crystal  method  remark  result
single W atom adsorbed on the Cu(110) surface at a biaxial tensile strain of 3%  transition-state theory on RPBE with r²SCAN+rVV10's prefactor  not checked against measurements; the adatom is metastable, as it's lower once it enters or rearranges the surface; functionals disagree on its spin; the prefactor is assumed, and may be tenfold off; only a scale, as the barrier is under 3 kT  rate constant k_ex(100 °C) per path for exchange with a surface atom 1.1e+11 s⁻¹; rate constant k_ex(250 °C) per path for exchange with a surface atom 2.5e+11 s⁻¹; rate constant k_ex(400 °C) per path for exchange with a surface atom 4e+11 s⁻¹
a single Co adatom on one layer of pseudomorphic Cu on Rh(111)  transition-state theory on PBEsol  not checked against measurements; the added element's arrangement is assumed; the prefactor is assumed, and may be tenfold off  rate constant k_ex(25 °C) per path for exchange with a surface atom 1.4e+09 s⁻¹; rate constant k_ex(100 °C) per path for exchange with a surface atom 6.6e+09 s⁻¹; rate constant k_ex(250 °C) per path for exchange with a surface atom 3.8e+10 s⁻¹; rate constant k_ex(400 °C) per path for exchange with a surface atom 9.8e+10 s⁻¹
a single Rh adatom on Pd(100)  transition-state theory on r²SCAN+rVV10 with PBEsol's prefactor  this method missed its lab check on barriers; the slab's magnetism may be an artefact; the prefactor is assumed, and may be tenfold off  rate constant k_ex(25 °C) per path for exchange with a surface atom 0.16 s⁻¹; rate constant k_ex(100 °C) per path for exchange with a surface atom 74 s⁻¹; rate constant k_ex(250 °C) per path for exchange with a surface atom 83000 s⁻¹; rate constant k_ex(400 °C) per path for exchange with a surface atom 4.1e+06 s⁻¹
Bi/Ag(100) (single adatom)  transition-state theory on RPBE with r²SCAN+rVV10's prefactor  the same calculation in r2SCAN+rVV10 missed its lab check on barriers; the prefactor is assumed, and may be tenfold off  rate constant k_ex(25 °C) per path for exchange with a surface atom 260 s⁻¹; rate constant k_ex(100 °C) per path for exchange with a surface atom 24000 s⁻¹; rate constant k_ex(250 °C) per path for exchange with a surface atom 4.3e+06 s⁻¹; rate constant k_ex(400 °C) per path for exchange with a surface atom 7.5e+07 s⁻¹